Formula	Symmetry	Functional	Result
triclinic Zr₁₂O₂₃	P1	r2SCAN	crystallographic density D_x 5.74 g cm⁻³; formation energy with respect to competing phases 30 meV/atom; cohesion energy 7.48 eV per atom
monoclinic GaInS₂	C2/c	r2SCAN+rVV10	crystallographic density D_x 4.20 g cm⁻³; formation energy with respect to competing phases 83 meV/atom; cohesion energy 3.62 eV per atom
TaRu3	P-6m2	r2SCAN	crystallographic density D_x 13.73 g cm⁻³; formation energy with respect to competing phases 311 meV/atom; cohesion energy 6.67 eV per atom; density of states at the Fermi energy 0.95 per eV per atom
orthorhombic VAsO₃	Pnma	r2SCAN+U	crystallographic density D_x 5.31 g cm⁻³; formation energy with respect to competing phases 106 meV/atom
rhombohedral Ag₂Y₇NaSi₆As₄	R3m	r2SCAN	crystallographic density D_x 4.99 g cm⁻³; formation energy with respect to competing phases 59 meV/atom; cohesion energy 4.74 eV per atom; density of states at the Fermi energy 0.36 per eV per atom
orthorhombic Fe₄Re₃WP₄	Pmc2₁	r2SCAN	crystallographic density D_x 12.91 g cm⁻³; formation energy with respect to competing phases 44 meV/atom; density of states at the Fermi energy 0.34 per eV per atom
orthorhombic FeHfP	Pnma	r2SCAN	crystallographic density D_x 10.45 g cm⁻³; formation energy with respect to competing phases 19 meV/atom; cohesion energy 5.76 eV per atom; density of states at the Fermi energy 0.39 per eV per atom
BaRhIn	P21/c	r2SCAN+rVV10	crystallographic density D_x 6.88 g cm⁻³; formation energy with respect to competing phases 14 meV/atom; cohesion energy 4.05 eV per atom; density of states at the Fermi energy 0.50 per eV per atom
cubic RuRe₃V₁₂	Pm3̄m	r2SCAN	crystallographic density D_x 9.88 g cm⁻³; formation energy with respect to competing phases 2 meV/atom; cohesion energy 5.63 eV per atom; density of states at the Fermi energy 0.80 per eV per atom
monoclinic NiMgO₂	C2/m	r2SCAN+U	crystallographic density D_x 5.19 g cm⁻³; formation energy with respect to competing phases 2 meV/atom
LiNbSiO5	P21/c	r2SCAN	crystallographic density D_x 3.58 g cm⁻³; formation energy with respect to competing phases -1 meV/atom; cohesion energy 6.24 eV per atom
trigonal Sc₆N	P3̄1m	r2SCAN	crystallographic density D_x 3.17 g cm⁻³; cohesion energy 4.71 eV per atom; density of states at the Fermi energy 0.295 per eV per atom
orthorhombic AuRh₂La₂	Cmmm	r2SCAN	crystallographic density D_x 9.73 g cm⁻³; formation energy with respect to competing phases 8 meV/atom; cohesion energy 5.23 eV per atom; density of states at the Fermi energy 0.55 per eV per atom
YAl3N4	Cm	r2SCAN+rVV10	crystallographic density D_x 3.86 g cm⁻³; formation energy with respect to competing phases 282 meV/atom; cohesion energy 5.83 eV per atom
monoclinic VTi₅C₃	C2/m	r2SCAN	crystallographic density D_x 4.72 g cm⁻³; formation energy with respect to competing phases 58 meV/atom; cohesion energy 6.36 eV per atom; density of states at the Fermi energy 0.57 per eV per atom
orthorhombic Ga₂Ni	Pmm2	r2SCAN	crystallographic density D_x 7.53 g cm⁻³; formation energy with respect to competing phases 24 meV/atom; cohesion energy 3.79 eV per atom; density of states at the Fermi energy 0.31 per eV per atom